Simulation summary

- amorphous phase of In-Ga-Zn-O with 2:1:3 cation stoichiometry, In atom (bonded to 5 O; 3.56 Å from the defect) at an O vacancy with two H 3.6 and 3.9 Å away (charge +2; as one H on metal and a hydroxyl; the missing O was bonded to 1 In and 3 Zn; the metals nearest to the vacant site are Zn at 1.7 Å, Zn at 2.2 Å, Zn at 2.2 Å, In at 2.5 Å and Zn at 3.0 Å): HSE06 on r2SCAN geometries (remark: such values missed their lab check, which had only other elements; a learned potential made the glass) quadrupole coupling C_Q of ¹¹⁵In 191 MHz
- TiC (Fm-3m), S_i defect, alternative low-energy site, S kicks out a host C atom and occupies its site, coordinated by 6 Ti and 3 C, 0.03 Å from the nearest ideal C position, with host C displaced off-lattice: r²SCAN Bader charge of S -1.23 e, Bader volume of S 16.1 Å³